First-principles data

Zn3AuAg4Ba2 in P-4m2, tetragonal by r²SCAN -> λ_dip (reflectance) 690 nm, reflectance at the dip minimum 63 %